First-principles data

RPBE predicts that N diffusion along the coincidence interface of Rh(111) with N-terminated WC-type TaN(0001) (matched at 16:13 surface cells, rotated by 13.9°, TaN strained by 1.5% and 1.5%) (remark: the same calculation in r2SCAN missed its lab check; an idealized interface) has an energy difference between substitutional N and the most stable state of N there of 0.00 eV and an interstitial nitrogen energy relative to the most stable nitrogen state there of 0.12 eV.